α-AlF₃(01-12) + 1 AlF₃, reaction Al* + 3 F* + 3 Hhfac(g) → Al(hfac)3(g) + 3 HF(g) at the added Al atom (originally bonded to 5 F), surface area of 1.92 nm² per cell | r²SCAN+rVV10 (remark: this method missed its lab check on which materials etch) | ΔE_rxn per atom removed (overall reaction): 1.96 eV
crystalline HfF₄ (C2/c), etch reaction HfF4(s) + 2 CO(g) → HfF4(CO)2(g) | r²SCAN+rVV10 | ΔE_rxn per atom removed (overall reaction): 2.07 eV
α-Al₂O₃ (0001), clean surface, reaction Al* + 3 HCl(g) + pyridine(g) → Al vacancy holding 3 H + AlCl3(py)(g) (py = pyridine) at a top Al atom (originally bonded to 3 O), surface area of 1.37 nm² per cell | r²SCAN+rVV10 (remark: not checked against measurements) | ΔE_rxn per atom removed (overall reaction): -3.23 eV